tetragonal ruthenium oxide (RuO2) (P4_2/mnm, tetragonal), bound N–vacancy pair, with the vacancy on the Ru site,, N coordinated by 1 O, one O_Ru antisite, vacancy formation included, N from NH3 releasing H2, removed Ru referenced to elemental Ru / PBEsol on rescaled r2SCAN geometries (remark: not checked against measurements; run without spin, though r2SCAN would give the crystal moments) / solution energy (without zero-point energy): 5.18 eV / solution energy (with zero-point energy from r2SCAN): 4.81 eV
cubic platinum dialuminide (PtAl2) (Fm-3m, cubic), rhodium on the aluminum site / optB86b-vdW on r2SCAN geometries (remark: not checked against measurements) / solution energy (against bulk Rh and bulk Al): 1.35 eV
tetragonal molybdenum disilicide (MoSi2) (I4/mmm, tetragonal), interstitial manganese atom / r²SCAN (remark: not checked against measurements; may not be converged with the cell's size) / solution energy (against bulk Mn): 4.67 eV
tetragonal iridium dioxide (IrO2) (P4_2/mnm, tetragonal), beryllium on the iridium site, rich limits from the elemental reference phases or the onset of spontaneous vacancy formation, neglecting secondary compound phases / PBEsol on r2SCAN geometries (remark: not checked against measurements) / solution energy (Ir-rich, Be from bulk Be): -2.48 eV / solution energy (O-rich, Be from bulk Be): -5.14 eV